Computed values

## W(110)/monoclinic HfO2(010)/W(110) with an excess of 5.6 O atoms nm⁻², O atom (bonded to 3 Hf at 2.02 to 2.12 Å; 2.2 Å from the defect's centre; 3.8 Å into the monoclinic HfO2(010) from the electrode's outer plane) at an O vacancy (1.9 Å into the monoclinic HfO2(010) from the electrode's outer plane) in a stack
r2SCAN ΔSCF results
remark: atoms' shifts narrowly missed their lab check; one small model of the interface
defect-induced shift in the O 1s binding energy of the same atom: 0.28 eV

## α-cristobalite SiO2(101) with 4.9 single silanols per nm², O atom (in C4H12NO3Si; bonded to O and Si; accepting an H bond from O) of the adsorbed product of the step O-SiH2(NEt2)* + O3 → O-SiH(NEt2)(OOOH)* (earlier: SiH2(NEt2)2 binds at O-H and loses NEt2 as HNEt2), coverage 0.61 per nm²
HSE06 ΔSCF on r2SCAN+rVV10 geometries results
remark: not checked against measurements; the product may have lower forms; less sure, as electrons probably drifted into a level that the hole pulls down
O 1s core-electron binding energy shift (ΔCEBE) relative to O bound to O in an isolated O3 molecule: -2.79 eV

## TiO2(101) (anatase, clean surface), O atom (bonded to C) of intact adsorbed CO, surface coverage 0.86 nm⁻²
PBEsol ΔSCF on r2SCAN+rVV10 geometries results
remark: not checked against measurements; less sure, as electrons probably drifted into a level that the hole pulls down
O 1s XPS chemical shift referenced to the O atom bonded to C in the free CO molecule: -1.62 eV

## (-111)-oriented monoclinic HfO2 after surface hydroxylation (2.3 × 10¹⁴ terminal and 2.3 × 10¹⁴ bridging OH groups/cm²), O atom (bonded to C, and to Hf of the surface) of intact adsorbed RuCpEt(CO)2, surface coverage 0.76 nm⁻²
r2SCAN ΔSCF on r2SCAN+rVV10 geometries results
remark: not checked against measurements
core-level O 1s binding-energy shift (relative to O bonded to C in gaseous RuCpEt(CO)2): -0.08 eV
initial-state part of the O 1s shift (relative to O bonded to C in gaseous RuCpEt(CO)2): 1.05 eV
final-state (screening) part of the O 1s shift (relative to O bonded to C in gaseous RuCpEt(CO)2): -1.13 eV

## amorphous Ta2O5 with 4.7 OH per nm², O atom (bonded to H and C, and to Ta of the surface) of intact adsorbed MeOH, coverage 0.79 per nm²
PBEsol ΔSCF on r2SCAN+rVV10 geometries results
remark: not checked against measurements; one small patch, and a learned potential made the glass; the surface is metastable, as it has a lower form
O 1s XPS chemical shift referenced to gaseous methanol (O bonded to H and C): -0.39 eV

## cubic Y2O3, Hf_Y defect, charge -1, on the Y site with 6 O at 2.25 to 2.33 Å, atom: O with 3 Y at 2.19 to 2.27 Å and 1 Hf at 2.76 Å, 2.8 Å from the defect
r2SCAN ΔSCF results
remark: such values missed their lab check
O 1s binding energy shift with respect to the pristine bulk: -0.79 eV
initial-state component of the oxygen 1s XPS chemical shift, referenced to the defect-free host: -0.61 eV
core-hole screening component of the oxygen 1s XPS chemical shift vs. the defect-free crystal: -0.18 eV

## HfO2/SiO2 bilayer on (001)-oriented Si0.75Ge0.25 epitaxially strained to the Si lattice, O atom (bonded to 2 Si at 1.61 to 1.65 Å with an angle of 138°; 4.7 Å from the defect's centre; 1.0 Å into the amorphous SiO2 from the Si0.75Ge0.25/SiO2 interface at the channel's upper face) at an O vacancy with added 2 F (charge 0; 0.2 Å into the Si0.75Ge0.25 from the Si0.75Ge0.25/SiO2 interface at the channel's upper face) in a stack
PBEsol ΔSCF on HSE06 geometries results
remark: atoms' shifts narrowly missed their lab check; one small model of the interface; the alloy is an ordered stand-in
defect-induced shift in the O 1s binding energy of the same atom: -0.22 eV
O 1s chemical shift due to initial-state effects, relative to the same atom in the defect-free system: -0.32 eV
O 1s ΔBE, final-state part (with defect minus without, same atom): 0.10 eV

## amorphous multicomponent oxide with In, Ga and Zn cations in a mole ratio of 3:2:1, O atom (neighbours Ga at 1.87 Å (which has 4 O), In at 2.08 Å (5 O), Zn at 2.08 Å (5 O), In at 2.20 Å (6 O)), sample 8, generated by quenching, no defect introduced
HSE06 ΔSCF on r2SCAN geometries results
remark: not checked against measurements; a learned potential made the glass
O 1s XPS binding energy shift vs. the mean over O atoms in the defect-free film: 0.59 eV

## bilayer of a-HfO2 on top of a-SiO2, O atom (bonded to 1 O at 1.45 Å and 3 Hf at 2.19 to 2.27 Å; bonded to the added O; 3.0 Å into the amorphous HfO2 from the interface) at interstitial O (charge 0; 3.4 Å into the amorphous HfO2 from the interface) in a stack
r2SCAN ΔSCF on HSE06 geometries results
remark: atoms' shifts narrowly missed their lab check; one small model of the interface
O 1s XPS peak shift toward higher binding energy from the average position inside the amorphous HfO2 before the defect is introduced: 2.69 eV

## bilayer of a-Al2O3 on top of a-In3GaZn2O8, O atom (bonded to 1 H at 1.00 Å, 2 In at 2.18 to 2.30 Å and 1 Al at 2.23 Å; bonded to the added H and Al; 6.7 Å into the amorphous In3GaZn2O8 from the interface) at Al on In's site with added H (charge +1; 6.9 Å into the amorphous In3GaZn2O8 from the interface) in a stack
PBEsol ΔSCF on HSE06 geometries results
remark: atoms' shifts narrowly missed their lab check; one small model of the interface
O 1s XPS peak shift toward higher binding energy from the average position inside the amorphous In3GaZn2O8 before the defect is introduced: 1.35 eV
ΔE_init(O 1s) relative to the mean binding energy inside defect-free a-In3GaZn2O8: 0.82 eV
O 1s binding energy shift arising from final-state effects, relative to the average line inside the amorphous In3GaZn2O8 in the absence of the defect: 0.53 eV

## SiO2-on-silicon system with (001) substrate orientation, O atom (bonded to 2 Si at 1.63 to 1.64 Å with an angle of 149°; 1.6 Å from the defect's centre; 0.7 Å into the Si from the interface) at a Si dangling bond (backed by two Si and one O) (charge 0; spin moment 1 μB; 1.3 Å into the Si from the interface) in a stack
PBEsol ΔSCF on HSE06 geometries results
remark: atoms' shifts narrowly missed their lab check; one small model of the interface; the mean of any spin-split line; includes this model's interface dipole
O 1s XPS peak shift toward higher binding energy from the average position inside the amorphous SiO2 before the defect is introduced: -1.52 eV

## amorphous GaZnO_x (Ga/Zn = 1/5), O atom (neighbours Ga at 1.81 Å (which has 3 O), Zn at 1.93 Å (4 O), Zn at 1.98 Å (4 O); 2.87 Å from the defect) at an O vacancy holding one H (charge +1; as H on metal; the missing O was bonded to 1 Ga and 3 Zn; nearest metals Zn at 1.9 Å, Ga at 2.0 Å, Zn at 2.0 Å, Zn at 2.4 Å and Zn at 3.1 Å)
r2SCAN ΔSCF results
remark: not checked against measurements; a learned potential made the glass; without the cell's charged background, about 0.2 eV higher per unit of positive charge
O 1s XPS binding energy shift vs. the mean over O atoms in the defect-free film: -0.51 eV

## amorphous In-Ga-Zn oxide (In:Ga:Zn = 4:1:1), O atom (neighbours In at 2.13 Å (which has 6 O), In at 2.27 Å (6 O), In at 2.28 Å (6 O), In at 2.35 Å (6 O)), defect-free, quenched sample 5
HSE06 ΔSCF on r2SCAN geometries results
remark: not checked against measurements; a learned potential made the glass
O 1s XPS binding energy shift vs. the mean over O atoms in the defect-free film: -0.01 eV

## HfO2-on-silicon system with (001) substrate orientation, O atom (bonded to 3 Hf at 2.08 to 2.12 Å; 3.1 Å from the defect's centre; 2.4 Å into the amorphous HfO2 from the interface) at a Si dangling bond (backed by three Si) with added F (charge 0; 0.1 Å into the amorphous HfO2 from the interface) in a stack
r2SCAN ΔSCF on HSE06 geometries results
remark: atoms' shifts narrowly missed their lab check; one small model of the interface
defect-induced shift in the O 1s binding energy of the same atom: -0.02 eV

## Al2O3 on (0001)-oriented GaN, O atom (bonded to 2 Al at 1.85 to 1.90 Å and 1 Ga at 1.92 Å; 4.5 Å from the defect's centre; 0.8 Å into the amorphous Al2O3 from the interface at the Ga face (0001) of GaN) at an N vacancy (charge +1; 1.5 Å into the GaN from the interface at the Ga face (0001) of GaN) in a stack
r2SCAN ΔSCF on HSE06 geometries results
remark: atoms' shifts narrowly missed their lab check; one small model of the interface; the glass has partly ordered; includes a wider rearrangement of the stack; atoms move off their sites
defect-induced shift in the O 1s binding energy of the same atom: 0.09 eV

## a-HfO2/1L-WS2 heterostructure, O atom (bonded to 3 Hf at 2.11 to 2.18 Å; 2.3 Å from the defect's centre; 6.3 Å into the amorphous HfO2 from the other interface) at an O vacancy (charge +2; 6.2 Å into the amorphous HfO2 from the interface) in a stack
HSE06 ΔSCF on HSE06+D3(BJ) geometries results
remark: atoms' shifts narrowly missed their lab check; one small model of the interface; includes a wider rearrangement of the stack
O 1s XPS peak shift toward higher binding energy from the average position inside the amorphous HfO2 before the defect is introduced: -0.06 eV

## amorphous Ga-Zn oxide (Ga:Zn = 2:1), O atom (neighbours Ga at 1.81 Å (which has 4 O), Ga at 1.87 Å (4 O), Ga at 1.92 Å (5 O)), defect-free, quenched sample 7
r2SCAN ΔSCF results
remark: not checked against measurements; a learned potential made the glass
O 1s XPS binding energy shift vs. the mean over O atoms in the defect-free film: -0.05 eV

## Al2O3 on (0001) 4H-SiC, O atom (bonded to 4 Al at 1.81 to 2.13 Å; 2.3 Å from the defect's centre; 5.0 Å into the amorphous Al2O3 from the interface at the Si face (0001) of 4H-SiC) at an O vacancy (charge 0; 5.3 Å into the amorphous Al2O3 from the interface at the C face (000-1) of 4H-SiC) in a stack
PBEsol ΔSCF on HSE06 geometries results
remark: atoms' shifts narrowly missed their lab check; one small model of the interface; not converged with the cell's size
defect-induced shift in the O 1s binding energy of the same atom: 0.11 eV
O 1s chemical shift due to initial-state effects, relative to the same atom in the defect-free system: 0.33 eV

## bilayer of a-SiO2 on top of a-InGaZnO4, added O atom (bonded to 2 Ga at 1.91 to 1.92 Å, 1 In at 2.10 Å and 1 Zn at 2.11 Å; 4.4 Å into the amorphous InGaZnO4 from the interface) at interstitial O (charge -2; 4.4 Å into the amorphous InGaZnO4 from the interface) in a stack
r2SCAN ΔSCF on HSE06 geometries results
remark: atoms' shifts narrowly missed their lab check; one small model of the interface; atoms move off their sites; not converged with the cell's size
O 1s XPS peak shift toward higher binding energy from the average position inside the amorphous InGaZnO4 before the defect is introduced: -0.62 eV

## bilayer of a-HfO2 on top of a-Al2O3, O atom (bonded to 3 Al at 1.79 to 1.89 Å; 7.6 Å from the defect's centre; 2.8 Å into the amorphous Al2O3 from the interface) at interstitial H (charge -1; 2.3 Å into the amorphous HfO2 from the interface) in a stack
PBEsol ΔSCF on HSE06 geometries results
remark: atoms' shifts narrowly missed their lab check; one small model of the interface
O 1s XPS peak shift toward higher binding energy from the average position inside the amorphous Al2O3 before the defect is introduced: -0.33 eV
ΔE_init(O 1s) relative to the mean binding energy inside defect-free a-Al2O3: -0.37 eV
O 1s binding energy shift arising from final-state effects, relative to the average line inside the amorphous Al2O3 in the absence of the defect: 0.04 eV

## bilayer of a-HfO2 on top of a-In2O3, O atom (bonded to 1 H at 1.00 Å, 1 Hf at 2.22 Å and 2 In at 2.31 to 2.35 Å; bonded to the added H; 0.7 Å into the amorphous In2O3 from the interface) at interstitial H (charge +1; 1.0 Å into the amorphous In2O3 from the interface) in a stack
PBEsol ΔSCF on HSE06 geometries results
remark: atoms' shifts narrowly missed their lab check; one small model of the interface
defect-induced shift in the O 1s binding energy of the same atom: 1.58 eV
O 1s chemical shift due to initial-state effects, relative to the same atom in the defect-free system: 0.99 eV
O 1s ΔBE, final-state part (with defect minus without, same atom): 0.59 eV

## ordered Hf0.5Zr0.5O2 [Pc, #7], nearest-neighbor Ta_Hf–V_O pair, polar orthorhombic phase, Hf and Zr in alternate (001) planes, charge -1, on the O site with 2 Hf at 2.12 to 2.24 Å and 2 Zr at 2.15 to 2.26 Å, atom: O with 1 Ta at 1.96 Å and 2 Zr at 2.08 to 2.14 Å, 2.0 Å from the defect
PBEsol ΔSCF on r2SCAN geometries results
remark: such values missed their lab check
O 1s XPS chemical shift vs. the equivalent site in the defect-free crystal: 0.38 eV
O 1s core-level binding energy shift relative to the average over O sites in the perfect crystal: 0.16 eV

## SiO2 on (1-100) 4H-SiC, O atom (bonded to 1 C at 1.47 Å and 1 Si at 1.65 Å with an angle of 128°; 5.0 Å from the defect's centre; 1.2 Å into the amorphous SiO2 from the interface) at an O vacancy (charge 0; 0.3 Å into the amorphous SiO2 from the interface) in a stack
r2SCAN ΔSCF on HSE06 geometries results
remark: atoms' shifts narrowly missed their lab check; one small model of the interface
defect-induced shift in the O 1s binding energy of the same atom: 0.03 eV

## monoclinic ZrO2 [P21/c, #14], nearest-neighbor La_Zr–H_i pair, charge 0, atom: O with 2 Zr at 1.99 to 2.10 Å and 1 La at 2.25 Å, 2.3 Å from the defect
r2SCAN ΔSCF results
remark: such values missed their lab check
O 1s XPS chemical shift vs. the equivalent site in the defect-free crystal: -0.34 eV
O 1s core-level binding energy shift relative to the average over O sites in the perfect crystal: -0.57 eV
initial-state O 1s binding-energy shift with respect to the corresponding site in the pristine crystal: -0.38 eV
final-state contribution to the O 1s core-level shift relative to the same site in the perfect crystal: 0.04 eV

## amorphous multicomponent oxide with In, Ga and Zn cations in a mole ratio of 2:1:3, O atom (neighbours Zn at 1.99 Å (which has 4 O), In at 2.12 Å (4 O), In at 2.19 Å (6 O), In at 2.29 Å (5 O); 2.43 Å from the defect) at an O vacancy holding one H (charge +1; as H on metal; the missing O was bonded to 4 In; nearest metals In at 2.1 Å, In at 2.2 Å, In at 2.4 Å, In at 2.7 Å and Zn at 3.0 Å)
LAK ΔSCF on r2SCAN geometries results
remark: not checked against measurements; a learned potential made the glass; without the cell's charged background, about 0.2 eV higher per unit of positive charge
O 1s XPS binding energy shift vs. the mean over O atoms in the defect-free film: 0.39 eV

## amorphous Ga-Zn oxide (Ga:Zn = 1:1), O atom (neighbours Ga at 1.79 Å (which has 4 O), Zn at 1.92 Å (4 O), Zn at 1.97 Å (4 O); 2.52 Å from the defect) at an O vacancy holding one H (charge -1; as H on metal; the missing O was bonded to 2 Ga and 1 Zn; nearest metals Ga at 1.2 Å, Ga at 1.8 Å, Zn at 2.1 Å, Ga at 3.4 Å and Ga at 3.7 Å)
LAK ΔSCF on r2SCAN geometries results
remark: not checked against measurements; a learned potential made the glass; metals trap two of the electrons; without the cell's charged background, about 0.2 eV higher per unit of positive charge
O 1s XPS binding energy shift vs. the mean over O atoms in the defect-free film: -0.24 eV

## bare GaAs(110) surface, O atom (bonded to 2 H, and to Ga of the surface) of intact adsorbed H2O, surface coverage 0.74 nm⁻²
HSE06 ΔSCF on r2SCAN+rVV10 geometries results
remark: not checked against measurements
XPS chemical shift of O 1s vs. O bonded to 2 H in H2O(g): -1.33 eV

## bilayer of a-Al2O3 on top of a-InGaZn4O7, O atom (bonded to 1 H at 1.00 Å, 1 Al at 1.91 Å and 2 Zn at 2.02 Å; bonded to the added H; 0.5 Å into the amorphous InGaZn4O7 from the interface) at W on Zn's site with added H (charge +5; 1.9 Å into the amorphous InGaZn4O7 from the interface) in a stack
HSE06 ΔSCF results
remark: atoms' shifts narrowly missed their lab check; one small model of the interface; includes a wider rearrangement of the stack; an unsure alignment
defect-induced shift in the O 1s binding energy of the same atom: 1.85 eV

## hydroxylated α-Al2O3(0001) slab carrying 15.3 bridging OH groups per square nanometer of surface, O atom (in C6H14O3V; bonded to C and V; accepting an H bond from O; one of 2 alike) of the adsorbed product of the step O-H* + VO(OiPr)3 → O-VO(OiPr)2* + iPrOH, surface coverage 0.73 nm⁻²
HSE06 ΔSCF on r2SCAN+rVV10 geometries results
remark: not checked against measurements; the product may have lower forms
core-level O 1s binding-energy shift (relative to O bonded to C and V in gaseous VO(OiPr)3): -0.84 eV

## HfO2/SiO2 bilayer on (001)-oriented Si0.5Ge0.5 epitaxially strained to the Si lattice, O atom (bonded to 2 Si at 1.64 to 1.65 Å with an angle of 167°; 2.6 Å into the amorphous SiO2 from the Si0.5Ge0.5/SiO2 interface at the channel's lower face) in a stack
PBEsol ΔSCF on HSE06 geometries results
remark: atoms' shifts narrowly missed their lab check; one small model of the interface; the alloy is an ordered stand-in
O 1s binding energy shift with respect to the average peak position within the amorphous SiO2 on the upper surface of the channel: 0.12 eV
initial-state contribution to the O 1s core-level shift relative to the mean line position inside the amorphous SiO2 on the upper face of the channel: 0.31 eV
O 1s final-state shift vs. the mean peak position inside the a-SiO2 on the channel's top face: -0.19 eV

## beta-Ga2O3 [C2/m, #12], nearest-neighbor Hf_Ga–V_Ga pair, charge -2, on the Ga site with 4 O at 1.84 to 1.87 Å, atom: O with 2 Ga at 1.95 to 1.96 Å and 1 Hf at 2.04 Å, 2.0 Å from the defect
r2SCAN ΔSCF results
remark: such values missed their lab check
O 1s XPS chemical shift vs. the equivalent site in the defect-free crystal: -1.17 eV
O 1s core-level binding energy shift relative to the average over O sites in the perfect crystal: -1.40 eV
initial-state O 1s binding-energy shift with respect to the corresponding site in the pristine crystal: -1.11 eV
final-state contribution to the O 1s core-level shift relative to the same site in the perfect crystal: -0.06 eV

## SiO2 on unstrained Si0.25Ge0.75(001), O atom (bonded to 2 Si at 1.61 to 1.65 Å with an angle of 135°; 3.4 Å from the defect's centre; 1.4 Å into the amorphous SiO2 from the interface) at a Ge dangling bond (backed by two Si and one Ge) (charge -1; 0.7 Å into the Si0.25Ge0.75 from the interface) in a stack
r2SCAN ΔSCF on HSE06 geometries results
remark: atoms' shifts narrowly missed their lab check; one small model of the interface; the alloy is an ordered stand-in
defect-induced shift in the O 1s binding energy of the same atom: -0.70 eV